DFT results

With r²SCAN+rVV10, we obtain for NaZnSb₂ (1 0 3) (#59) a surface energy σ of 0.46 J m-2.